Within N12-SX, trigonal Ge1 Ir2 Nb1 Si1 Ti1 (space group P3m1) (periodic 1/1 multilayer) (remark: doubtful: the cells may differ in a second way, such as a distortion that only some of them made, so their differences needn't come from the stated change) is found to have a density of states within about 0.4 eV of the Fermi level of 0.295 states/eV per atom.